Calculations on the reaction Mo(NH)* → Mo* + NH* on Mo/N-terminated β-Mo2N(001) with harmonic transition-state theory on r2SCAN+rVV10//rev-vdW-DF2 (remark: the same calculation in rev-vdW-DF2 missed its lab check on barriers; the saddle has no imaginary mode on a rigid slab; the barrier may be too low, as DFT didn't follow the whole path) yield a lg(k_rev/s⁻¹) at 300 °C, site-normalised, unit coverages of 6.8.

With harmonic transition-state theory on r2SCAN+rVV10//rev-vdW-DF2, we obtain for the step in which adsorbed H2O and adsorbed F react to give adsorbed HF and adsorbed OH on W(110) (remark: the same calculation in rev-vdW-DF2 missed its lab check on barriers) a lg(k_rev/s⁻¹) at 300 °C, site-normalised, unit coverages of 10.9.

Calculations on AlHF(ads) → AlH(ads) + F(ads) on the Ir(111) surface with harmonic transition-state theory on r2SCAN+rVV10//rev-vdW-DF2 (remark: the same calculation in rev-vdW-DF2 missed its lab check on barriers) yield a lg(k_rev/s⁻¹) at 300 °C, site-normalised, unit coverages of 13.1.

With harmonic transition-state theory on optB88-vdW//rev-vdW-DF2, we obtain for the reaction MoF5* + AlH3F* → MoHF5* + AlH2F* on Mo(110) (remark: the same calculation in rev-vdW-DF2 missed its lab check on barriers; only an estimate, as no saddle converged; a reactant or product has no intact minimum) a lg(k_rev/s⁻¹) at 300 °C, site-normalised, unit coverages of 3.0.

With harmonic transition-state theory on optB88-vdW//rev-vdW-DF2, we obtain for the reaction Al(C2H5)2(EtCp)* → Al(C2H5)(EtCp)* + C2H5* on Al/Ni-terminated NiAl(110) (remark: the same calculation in rev-vdW-DF2 missed its lab check on barriers; the path may not begin at the reactant's pose) a lg(k_rev/s⁻¹) at 300 °C, site-normalised, unit coverages of 10.1 and a log10 of the fraction of gas-phase collisions with the surface that lead to reaction at 300 °C of 0.0.

With harmonic transition-state theory on r2SCAN+rVV10//rev-vdW-DF2, we obtain for SiH2Br2* → SiHBr2* + H* on the Si-terminated NbSi2(10-12) surface (remark: the same calculation in rev-vdW-DF2 missed its lab check on barriers; it probably has a faster way to split) a lg(k_rev/s⁻¹) at 300 °C, site-normalised, unit coverages of 9.3 and a log10 of the fraction of gas-phase collisions with the surface that lead to reaction at 300 °C of 0.0.

With harmonic transition-state theory on r2SCAN+rVV10//rev-vdW-DF2, we obtain for SiI3OC(CH3)(CHC(CH3)(O))* → SiI2OC(CH3)(CHC(CH3)(O))* + I* on Ni/Si-terminated NiSi(111) (remark: the same calculation in rev-vdW-DF2 missed its lab check on barriers; the barrier may be too low, as DFT didn't follow the whole path) a lg(k_rev/s⁻¹) at 300 °C, site-normalised, unit coverages of -4.0 and a log10 of the fraction of gas-phase collisions with the surface that lead to reaction at 300 °C of 0.0.

Calculations on the dissociation of AlH(N(CH3)2)* into Al(N(CH3)2)* and H* on Al/Co-terminated CoAl(110) with harmonic transition-state theory on r2SCAN+rVV10//rev-vdW-DF2 (remark: the same calculation in rev-vdW-DF2 missed its lab check on barriers; the slab's lower magnetic state isn't used) yield a lg(k_rev/s⁻¹) at 300 °C, site-normalised, unit coverages of 12.0.

With harmonic transition-state theory on RPBE//rev-vdW-DF2, we obtain for the fragmentation of the adsorbed aluminum amidinate Al(Me-amd)(C2H5)2 into adsorbed Al(Me-amd)(C2H5) and adsorbed C2H5 on Al3Sc(111) terminated by a plane of aluminum and scandium atoms (Me-amd: N,N'-dimethylacetamidinate) a lg(k_rev/s⁻¹) at 300 °C, site-normalised, unit coverages of 2.5 and a log10 of the fraction of gas-phase collisions with the surface that lead to reaction at 300 °C of -18.1.

Calculations on the elementary step Ti(CH3CH(CH2)CH3)Cl3* → TiCl3* + CH3CH(CH2)CH3* over γ-TiAl(110) with Al termination with harmonic transition-state theory on RPBE//rev-vdW-DF2 (remark: may include the slab's own magnetism) yield a lg(k_rev/s⁻¹) at 300 °C, site-normalised, unit coverages of 7.0.

Calculations on the dissociation of adsorbed Ru(PF3) into adsorbed Ru and adsorbed PF3 on the Al-terminated RuAl(100) surface with harmonic transition-state theory on rev-vdW-DF2 (remark: this method missed its lab check on barriers; an adsorbate has partly split) yield a lg(k_rev/s⁻¹) at 300 °C, site-normalised, unit coverages of 0.3.

With harmonic transition-state theory on r2SCAN+rVV10//rev-vdW-DF2, we obtain for the reaction Ru(dmbd)(CO)3* + O* → Ru(CO)3* + CH3C(CH2)C(CH2)(CH3)O* on Ru(10-11) (dmbd: 2,3-dimethylbutadiene) (remark: the same calculation in rev-vdW-DF2 missed its lab check on barriers; a ligand is bound by another atom than usual; a much lower path may exist) a lg(k_rev/s⁻¹) at 300 °C, site-normalised, unit coverages of -0.1.

With harmonic transition-state theory on r2SCAN+rVV10//rev-vdW-DF2, we obtain for the reaction Cu(iPr-amd)* + H* → Cu* + HiPr-amd* on Al-terminated θ-CuAl2(001) (HiPr-amd: N,N'-diisopropylacetamidine, iPr-amd: N,N'-diisopropylacetamidinate) (remark: the same calculation in rev-vdW-DF2 missed its lab check on barriers; the surface itself rearranges; the saddle is only one stage's, and another may be higher; DFT didn't follow the whole path) a lg(k_rev/s⁻¹) at 300 °C, site-normalised, unit coverages of 2.6.

Calculations on the reaction SiH2Br2* → SiHBr2* + H* on Si-terminated hexagonal MoSi2(10-11) with harmonic transition-state theory on r2SCAN+rVV10//rev-vdW-DF2 (remark: the same calculation in rev-vdW-DF2 missed its lab check on barriers; the surface itself rearranges; the saddle is mainly another motion than the bond's breaking; further bonds break past the saddle) yield a lg(k_rev/s⁻¹) at 300 °C, site-normalised, unit coverages of 1.2.

With harmonic transition-state theory on optB88-vdW//rev-vdW-DF2, we obtain for the reaction C2* → 2 C* on Si-terminated C54-TiSi2(111) (remark: the same calculation in rev-vdW-DF2 missed its lab check on barriers; the surface itself rearranges) a lg(k_rev/s⁻¹) at 300 °C, site-normalised, unit coverages of -0.4.

With harmonic transition-state theory on RPBE//rev-vdW-DF2, we obtain for the reaction SiH2Cl2* → SiH2Cl* + Cl* on Co/Si-terminated CoSi(100) precovered with 8.5 Cl per nm² (1.17 nm² cell) (remark: the surface itself rearranges; the layer rearranges into a higher form than its reference, and a lower one may exist) a lg(k_rev/s⁻¹) at 300 °C, site-normalised, unit coverages of 2.3.